Simulation summary

At the DFT (LDA) level, Nb₅N₆ (space group P6₃/mcm) shows a density of states within about 0.4 eV of the Fermi energy of 0.283 states/eV per atom.
According to DFT (PBE), Co (space group Im3̄m) has a net spin moment of 1.71 μB/atom. When Co (Im-3m) is measured, the saturation moment per atom is 1.41 μB (bcc).
At the PET-OMAD-S (machine-learned potential) level, Pb₂TiNbSe₆ (space group P3̄m1) shows an atomic volume of 24.0 Å3/atom.
At the PET-OMat-S (machine-learned potential) level, BaAg₂Pb (space group R3̄m) shows an elastic stiffness constant C44 of 10.62 GPa, a polycrystalline Poisson's ratio ν (Hill average) of 0.321, a longitudinal wave velocity of the polycrystalline aggregate of 2.501 km s⁻¹, a transverse elastic wave velocity in the polycrystal of 1.285 km s⁻¹ and a Debye temperature derived from elastic moduli of 136.8 K.
According to GFN1-xTB (tight binding), rutile (TiO₂) (-0.75% biaxial strain parallel to (001)) has an energy relative to the unstrained structure of 0.827 meV atom⁻¹ and an avg. in-plane stress (+ = tension) of -1.909 GPa.
According to DFT (LDA), paraelectric SbSI (space group Pnma) (+2.4% uniaxial strain along [010]) has a reciprocal of the direction-averaged inverse hole effective mass of 0.418 m₀, an energy relative to the unstrained structure of 2.513 meV atom⁻¹ and a longitudinal stress in uniaxial tension (+) or compression (−) of 1.216 GPa.
At the rVV10 level, RuPBr (space group P6̄m2) (P = 1.5 GPa) shows a relative volume change of -7.040 %.
According to DFT (PBEsol), rock-salt InTe (-3.6% biaxial strain parallel to (001)) has a lowest zone-center optical phonon frequency (negative if imaginary) of 22.83 cm⁻¹.
According to DFT (r2SCAN), a 2D form of MnF₂ has a lowest zone-center optical phonon frequency (negative if imaginary) of 258.8 cm⁻¹.
At the DFT (LDA) level, a 2D form of ordered In₀.₅Ga₀.₅S (remark: doubtful) shows a CBM depth below vacuum of 4.63 eV.
At the revPBE level, MgZnTe2 (space group P3m1) (+1.5% biaxial strain in the (11-20) plane) shows a theoretical band-gap energy of 1.38 eV.
According to hybrid DFT (HSE06), Sc8YInN10 (space group P-1) has a theoretical band-gap energy of 1.47 eV.